{"formula": "C1 W1", "sg": "P6̄m2", "case": "S randomly substituted for C, 2.9 per 100 lattice sites, or 6% of the C sites", "xc": "GGA-PBEsol", "root-mean-square displacement of the atoms from their lattice sites [Å]": 0.04, "largest principal strain against the perfect crystal at equal volume (in any cell, uncertain by up to 2 points) [%]": 0.1}